crystal & symmetry & system & theory & remark & ²⁹Si Fermi contact term [MHz] & ²⁹Si dipolar hyperfine coupling T (A∥ = a_iso + 2T) [MHz] \\
\hline
diamond cubic Si & Fd-3m & vacancy of Si next to interstitial O, charge +1, spin 1/2, about C2v symmetry, nucleus: Si with 4 Si at 2.36 Å, 5.74 Å from the atom with the most spin, mean of 4 alike & PBEsol on HSE06 geometries & another electronic state than HSE06's; the isotropic part lacks core polarization & -3.76 & -1.15 \\